Benchmark for LaPd2B2C (I4/mmm)

Band gap
- calculated, vdW-DF-cx: 0.00 eV
- calculated, MS-PBEl: 0.00 eV
- calculated, r2SCAN: 0.00 eV
- calculated, HISS: 0.00 eV
- calculated, PBEsol: 0.00 eV
- calculated, WC: 0.00 eV
- calculated, r2SCAN+SOC: 0.00 eV
- calculated, HSE06: 0.00 eV
- calculated, PBE: 0.00 eV
- measured: 0 eV (LuNi2B2C type, a metal, no gap)